Simulation summary

an extra Au atom in amorphous HfSiO4, charge +2, mean over cells' lowest sites by r²SCAN (remark: this method missed its lab check; a learned potential made the glass) → shortest Au–X distance (X = any atom) 2.09 Å